We ran r²SCAN on an O atom (bonded to 2 Ga and 1 Zn; 2.96 Å from the defect) at an O vacancy (charge +2; the missing O was bonded to 2 Ga and 1 Zn; nearest metals Zn at 2.6 Å, Ga at 2.9 Å, Ga at 3.0 Å, Ga at 3.1 Å and Ga at 3.2 Å) in amorphous Ga-Zn mixed oxide with a molar Ga-to-Zn ratio of 2:1 (remark: not checked against measurements; a learned potential made the glass; without the cell's charged background, about 0.2 eV higher per unit of positive charge; with the core hole its sign may differ) and found that its ΔE_B(O 1s, initial state) with respect to the pristine-film O average is 0.46 eV and its defect-induced initial-state shift in the O 1s binding energy of the same atom is 0.26 eV.
We ran r2SCAN+rVV10//rev-vdW-DF2 on adsorbed CH3CC on Al/Ni-terminated NiAl(110) (remark: the same calculation in rev-vdW-DF2 missed its lab check) and found that its formation energy with CH4(g) and H2(g) as reference states is 3.80 eV.
We ran HSE on an Al monovacancy (V_Al) in theta-Al2O3 (lowest-energy structure taken separately for each charge) (remark: not checked against measurements) and found that its ε(−/2−) − E_v is 1.85 eV, its pressure derivative of the (-1/-2) level position above the valence-band maximum is 7 meV/GPa and its pressure derivative of the (-1/-2) level depth below the conduction-band minimum is 39 meV/GPa.
When a Zn atom (bonded to 4 O; 2.73 Å from the defect) at an O vacancy holding one H (charge -1; as H on metal; the missing O was bonded to 1 Ga and 2 Zn; nearest metals Zn at 1.8 Å, Zn at 2.1 Å, Zn at 2.7 Å, Zn at 2.7 Å and Ga at 2.9 Å) in amorphous Ga-Zn mixed oxide with a molar Ga-to-Zn ratio of 1:5 is calculated with r²SCAN (remark: not checked against measurements; a learned potential made the glass; metals trap two of the electrons, and in HSE06 such forms are almost never as stable as charge +1; without the cell's charged background, about 0.2 eV higher per unit of positive charge; with the core hole its sign may differ), the ΔE_B(Zn 1s, initial state) with respect to the pristine-film Zn average is -0.41 eV and the defect-induced initial-state shift in the Zn 1s binding energy of the same atom is 0.26 eV.
We ran ωB97M-V//r2SCAN+rVV10 on the reaction Ga(C2H5)2* + F* → Ga vacancy + GaF(C2H5)2(g) at a top Ga atom (originally bonded to 3 F and 2 O) on fluorinated β-Ga2O3(010), with 11.6 F per nm² (1.37 nm² cell) (remark: not checked against measurements; a state may be metastable; the surface is metastable, as it has a lower form) and found that its desorption energy of the volatile etch product is 3.42 eV.
When the θ-CuAl2 (112)[1-10] symmetric tilt grain boundary with P replacing Cu (with 1.21 solute atoms per square nanometre) is calculated with PBEsol + Landauer transport (remark: the same calculation in r2SCAN missed its lab check on pure metals' clean boundaries; may include another fault beside the boundary; a lower structure may exist; may not be converged), the change in specific resistance relative to the clean grain boundary is 0.132 fΩ m², the RA is 0.648 fΩ m², the 1 − T̄ (T̄ = mean electron transmission probability) is 40.0 % and the areal Landauer conductance is 0.6168 ×10¹⁵ S/m².
When an O atom (bonded to 1 In and 2 Zn; 2.55 Å from the defect) at an O vacancy holding one H (charge -1; as H on metal; the missing O was bonded to 4 In; nearest metals In at 1.7 Å, In at 2.2 Å, In at 2.3 Å, In at 2.6 Å and In at 3.7 Å) in In-Ga-Zn oxide (amorphous, 5:1:6 metal atomic ratio) is calculated with r²SCAN (remark: such values missed their lab check; a learned potential made the glass; it may ionize in a larger cell; metals trap two of the electrons, and in HSE06 such forms are almost never as stable as charge +1), the C_Q(¹⁷O) is -5.28 MHz and the η (EFG) is 0.38.
When K in an interstitial position (K_i) in cubic InP [No. 216] is calculated with HSE06 + a hydrogenic model with r2SCAN's band mass (remark: a lower state may be missing; this method missed its lab check), the ε(+/0) − E_v is 1.42 eV and the E_c − ε(+/0) is 0.00 eV.
When the beryllium–carbon neutral-atom pair in isolation (state: lowest found, energy reference: free atoms) is calculated with scalar-relativistic CCSD(T) (remark: not checked against measurements), the two-body interaction energy at 0.05 Å separation is 5145.4 eV, the two-body interaction energy at 0.07 Å separation is 3319.4 eV, the two-body interaction energy at 0.1 Å separation is 2025.9 eV, the two-body interaction energy at 0.125 Å separation is 1457.9 eV, the two-body interaction energy at 0.15 Å separation is 1095.2 eV and the two-body interaction energy at 0.2 Å separation is 664.4 eV.
When an In atom (neighbours O at 2.08, 2.09, 2.14, 2.19 and 2.43 Å; nearest metal Ga at 3.33 Å; 3.09 Å from the defect) at interstitial H (charge 0; as H on metal; nearest metals Ga at 2.1 Å, Ga at 2.2 Å, Ga at 2.9 Å, Ga at 2.9 Å and In at 3.1 Å) in amorphous In-Ga mixed oxide with a molar In-to-Ga ratio of 1:5 is calculated with HSE06 on r2SCAN geometries (remark: a learned potential made the glass; the structure isn't a minimum in HSE06; this form is never the stable one in HSE06), the s-orbital spin population in the atom's PAW sphere is -0.002 electrons, the l = 1 projected spin population in the atom's PAW augmentation sphere is -0.002 electrons and the d-orbital spin population in the atom's PAW sphere is 0.000 electrons.
When NiCp2 adsorbed on Ni/Si-terminated NiSi(111) is calculated with r2SCAN+rVV10//rev-vdW-DF2 (remark: the same calculation in rev-vdW-DF2 missed its lab check), the ΔE_ads (negative for stable adsorption) is -1.77 eV and the formation energy relative to Ni(s), CH4(g) and H2(g) is 12.29 eV.
We ran rev-vdW-DF2 on B-Nb2O5 (remark: has imaginary modes) and found that its relative energy of a competing I4/mmm phase (this structure = 0) is 0.024 eV/atom and its relative energy of a competing C2/m phase (this structure = 0) is 0.013 eV/atom.